DFT results

interstitial O in a stack of monoclinic HfO2(010) between TiN(001) electrodes with 7.5 extra O per nm², sheet concentration of 9.4×10¹³ cm⁻² in monoclinic-phase HfO2, located 8.1 Å from the electrode's outer atomic plane at interface 1 / LAK (remark: one site in one model) / formal charge state of the defect at the electrode's EF -2 e / electron transfer to the electrode from the defect (QTAIM/Bader), number of electrons -0.69 / QTAIM atomic charge of O -1.34 e